tetragonal Mn$_3$Ni$_{12}$Sb [P4/mmm]
functional: r²SCAN
V/N: 11.6 Å³ per atom

hexagonal LaPtGa [P6$_3$/mmc]
functional: r²SCAN
shortest Pt–Ga distance: 2.57 Å
shortest La–Ga distance: 3.25 Å